## Hf1 N2 Y2 (space group R-3m)
DFT (PBEsol) results
density ρ: 7.86 g/cc
ΔE vs. competing phases: 71 meV/atom
density of states at the Fermi energy: 0.29 per eV per atom